| Formula | System | Functional | Remark | Bader charge on the attacked Si atom [e] | Bader charge q(C) of the leaving atom [e] | Bader charge on the Cl atom of the molecule [e] | QTAIM charge of the transferred H atom [e] |
|---|---|---|---|---|---|---|---|
| a-SiC:H with 42 at.% H (modeled as Si40C44H60) | reaction Si-C + HCl → Si-Cl + H-C of one molecule with one Si-C bond, at one 1.89 Å bond picked for a low product, with the attacked Si bonded to 4 C, and the leaving C to 1 H and 3 Si at angles of 84°, 113° and 116° to the bond, with the molecule beside it, before it reacts | r2SCAN+rVV10 | the glass is a bond-switching model | 2.78 | -2.01 | -0.40 | 0.34 |